{"formula": "tetragonal MoCo2Pt(100)", "sg": "I-4m2", "case": "5.5 Å film", "xc": "PBEsol", "specific surface energy [J/m^2]": 3.15}
{"formula": "hexagonal NbCu2(11-20)", "sg": "P6/mmm", "case": "4.2 Å film", "xc": "mBEEF", "remark": "doubtful: it includes the strain energy of another functional's geometry", "specific surface energy [J/m^2]": 1.95}
{"formula": "Hg3Zn2Te5", "sg": "Imm2", "case": "(010) surface, 11.2 Å film", "xc": "PBEsol", "specific surface energy [J/m^2]": 0.19}
{"formula": "monoclinic Nb2Mo2CN3(110)", "sg": "P2/m", "case": "12.7 Å film", "xc": "PET-MAD-S 1.6 (machine-learned potential)", "specific surface energy [J/m^2]": 2.07}
{"formula": "ScPtPdZn", "sg": "I-4m2", "case": "(100) surface, 4.1 Å film", "xc": "r2SCAN", "specific surface energy [J/m^2]": 1.48}
{"formula": "CsLiCu2Br4", "sg": "I222", "case": "(001) surface, 13.5 Å film", "xc": "HISS+SOC", "remark": "doubtful: it includes the strain energy of another functional's geometry", "specific surface energy [J/m^2]": 0.06}
{"formula": "orthorhombic Sc3GeTe2(001)", "sg": "Fddd", "case": "12.0 Å film", "xc": "r2SCAN", "specific surface energy [J/m^2]": 1.40}
{"formula": "Mg3Pt2PdGa3", "sg": "P-62m", "case": "(10-10) surface, 18.1 Å film", "xc": "HSEsol", "remark": "doubtful: it includes the strain energy of another functional's geometry", "specific surface energy [J/m^2]": 1.35}
{"formula": "monoclinic Mg2ZnN2(100)", "sg": "C2/m", "case": "13.9 Å film", "xc": "r2SCAN", "specific surface energy [J/m^2]": 1.28}
{"formula": "VPt4", "sg": "I4/m", "case": "(110) surface, 8.7 Å film", "xc": "r2SCAN+SOC", "remark": "doubtful: it includes the strain energy of another functional's geometry", "specific surface energy [J/m^2]": 2.33}
{"formula": "trigonal RbScHgBr6(11-20)", "sg": "P312", "case": "3.5 Å film", "xc": "HSE06", "specific surface energy [J/m^2]": 0.08}
{"formula": "Ti8Si", "sg": "I4/mmm", "case": "(100) surface, 12.9 Å film", "xc": "N12", "remark": "doubtful: it includes the strain energy of another functional's geometry", "specific surface energy [J/m^2]": 2.24}
{"formula": "rhombohedral Sc2SiSe(11-20)", "sg": "R-3m", "case": "3.8 Å film", "xc": "PET-OMAD-S (machine-learned potential)", "specific surface energy [J/m^2]": 1.21}
{"formula": "tetragonal NbRu5Si4(110)", "sg": "P4/mmm", "case": "8.2 Å film", "xc": "PET-OMAD-S (machine-learned potential)", "specific surface energy [J/m^2]": 2.15}
{"formula": "trigonal Pd2In3(11-20)", "sg": "P-3m1", "case": "6.8 Å film", "xc": "MACE-MPA-0 (machine-learned potential)", "specific surface energy [J/m^2]": 0.71}
{"formula": "tetragonal Co2PtNi(100)", "sg": "I4/mmm", "case": "5.4 Å film", "xc": "PET-OMat-S (machine-learned potential)", "specific surface energy [J/m^2]": 2.35}